[PBEsol, with HSE06's band energies] LaCdSbO in P4/nmm, No. 129: weighted electron mobility, the mobility times the density-of-states mass to the power 3/2 = 83 cm²/(V s), electron mobility along c, where the crystal is tetragonal, trigonal or hexagonal = 41 cm²/(V s)
[PBEsol, with HSE06's band energies] CaP in P-62m, No. 189: weighted electron mobility, the mobility times the density-of-states mass to the power 3/2 = 55 cm²/(V s), weighted hole mobility, the mobility times the density-of-states mass to the power 3/2 = 39 cm²/(V s), hole mobility in the basal plane, where the crystal is tetragonal, trigonal or hexagonal = 74 cm²/(V s), electron mobility along c, where the crystal is tetragonal, trigonal or hexagonal = 240 cm²/(V s), ambipolar mobility = 90 cm²/(V s)